r²SCAN predicts that a neutral Nb vacancy (next to 8 Nb) in Nb3Mo (P4/mmm) (32-atom cell) has a mean outward NN displacement Δr around the defect of -0.089 Å and a maximum displacement of a host atom from its unrelaxed position of 0.089 Å.
r²SCAN gives a neutral gallium vacancy (V_Ga) (site 2 of 3) in tetragonal Y2MnNi3Ga4 (No. 115) (30-atom cell) a mean outward NN displacement Δr around the defect of -0.752 Å and a maximum displacement of a host atom from its unrelaxed position of 0.755 Å.
r²SCAN predicts that a neutral scandium vacancy (V_Sc) (site 3 of 3) in orthorhombic Sc5InN6 (No. 47) (24-atom cell) has a mean outward NN displacement Δr around the defect of 0.154 Å and a maximum displacement of a host atom from its unrelaxed position of 0.162 Å.
r²SCAN predicts that neutral antisite indium on the palladium sublattice (In_Pd) in tetragonal HfPd4In3 (No. 139) (32-atom cell) has a mean outward NN displacement Δr around the defect of 0.052 Å and a maximum displacement of a host atom from its unrelaxed position of 0.166 Å.
r²SCAN gives a neutral scandium vacancy (V_Sc) in tetragonal Sc2TiZnN (No. 123) (30-atom cell) a mean outward NN displacement Δr around the defect of 0.022 Å and a maximum displacement of a host atom from its unrelaxed position of 0.173 Å.
r²SCAN predicts that neutral antisite scandium on the phosphorus sublattice (Sc_P) in tetragonal Sc2Rh5P2 (No. 123) (36-atom cell) has a mean outward NN displacement Δr around the defect of 0.144 Å and a maximum displacement of a host atom from its unrelaxed position of 0.837 Å.
PBEsol predicts that neutral antisite iron on the titanium sublattice (Fe_Ti) (site 3 of 3) in tetragonal Ti5Fe4Ga (No. 123) (40-atom cell) has a mean outward NN displacement Δr around the defect of -0.046 Å and a maximum displacement of a host atom from its unrelaxed position of 0.112 Å.
r²SCAN predicts that a neutral Ta vacancy in TaAu5 (P4/mmm) (24-atom cell) has a mean outward NN displacement Δr around the defect of -0.055 Å and a maximum displacement of a host atom from its unrelaxed position of 0.085 Å.
r²SCAN gives a neutral lanthanum vacancy (V_La) in tetragonal CaLa2SbN (No. 123) (30-atom cell) a mean outward NN displacement Δr around the defect of 0.127 Å and a maximum displacement of a host atom from its unrelaxed position of 0.322 Å.
r²SCAN gives a neutral yttrium vacancy (V_Y) (site 2 of 2) in orthorhombic Y3MoC3 (No. 63) (28-atom cell) a mean outward NN displacement Δr around the defect of 0.167 Å and a maximum displacement of a host atom from its unrelaxed position of 0.275 Å.
r²SCAN gives a neutral bromine vacancy (V_Br) in rock-salt potassium bromide (No. 225) (54-atom cell) a mean outward NN displacement Δr around the defect of -0.001 Å and a maximum displacement of a host atom from its unrelaxed position of 0.003 Å.
r²SCAN gives a neutral antimony vacancy (V_Sb) (5-fold site) in tetragonal Sr2CaPd4Sb3 (No. 115) (30-atom cell) a mean outward NN displacement Δr around the defect of -0.601 Å and a maximum displacement of a host atom from its unrelaxed position of 1.914 Å.
r²SCAN predicts that a neutral F vacancy (next to 1 Al) in Ag2CoAlF7 (Imma) (44-atom cell) has a mean outward NN displacement Δr around the defect of 0.161 Å and a maximum displacement of a host atom from its unrelaxed position of 0.776 Å.
r²SCAN predicts that a neutral gallium vacancy (V_Ga) (site 6 of 6) in trigonal Ga6NP5 (No. 156) (48-atom cell) has a mean outward NN displacement Δr around the defect of -0.171 Å and a maximum displacement of a host atom from its unrelaxed position of 0.202 Å.
r²SCAN gives a neutral cesium vacancy (V_Cs) (14-fold site) in rhombohedral Cs5CuBi2 (No. 166) (32-atom cell) a mean outward NN displacement Δr around the defect of -0.098 Å and a maximum displacement of a host atom from its unrelaxed position of 0.258 Å.
r²SCAN gives a neutral zinc vacancy (V_Zn) (12-fold site) in monoclinic YPd4Zn8 (No. 12) (26-atom cell) a mean outward NN displacement Δr around the defect of -0.027 Å and a maximum displacement of a host atom from its unrelaxed position of 0.057 Å.
r²SCAN predicts that a neutral Ge-on-Si antisite (site 3 of 7) in Si7C3Ge4 (Cm) (42-atom cell) has a mean outward NN displacement Δr around the defect of 0.061 Å and a maximum displacement of a host atom from its unrelaxed position of 0.061 Å.
HSE06 gives neutral antisite lead on the bismuth sublattice (Pb_Bi) (site 2 of 3) in triclinic PbBi3Fe3TiO12 (No. 1) (40-atom cell) (remark: not the ground state) a mean outward NN displacement Δr around the defect of 0.126 Å and a maximum displacement of a host atom from its unrelaxed position of 0.440 Å.
r²SCAN gives a neutral magnesium vacancy (V_Mg) in cubic Sr3MgP (No. 221) (40-atom cell) a mean outward NN displacement Δr around the defect of 0.137 Å and a maximum displacement of a host atom from its unrelaxed position of 0.137 Å.
r²SCAN predicts that a neutral scandium vacancy (V_Sc) (site 2 of 3) in tetragonal LaSc3Zn4 (No. 123) (32-atom cell) (remark: doubtful: the result may have an error that comes from the set-up or the analysis) has a mean outward NN displacement Δr around the defect of -0.006 Å.
r²SCAN predicts that a neutral bismuth vacancy (V_Bi) in cubic Bi2Pd (No. 225) (24-atom cell) has a mean outward NN displacement Δr around the defect of 0.082 Å and a maximum displacement of a host atom from its unrelaxed position of 0.129 Å.
r²SCAN predicts that a neutral Al vacancy (site 1 of 3) in Sr2Pt3NiAl4 (P-4m2) (30-atom cell) has a mean outward NN displacement Δr around the defect of 0.080 Å and a maximum displacement of a host atom from its unrelaxed position of 0.094 Å.
r²SCAN predicts that neutral antisite cobalt on the aluminum sublattice (Co_Al) (next to 6 Al, 4 Co, 2 Ni and 2 Rh) in orthorhombic RhCo2Ni3Al6 (No. 38) (24-atom cell) has a mean outward NN displacement Δr around the defect of -0.006 Å and a maximum displacement of a host atom from its unrelaxed position of 0.048 Å.
r²SCAN predicts that a neutral W vacancy in Ti4WAl2C3 (R3m) (40-atom cell) has a mean outward NN displacement Δr around the defect of -0.006 Å and a maximum displacement of a host atom from its unrelaxed position of 0.074 Å.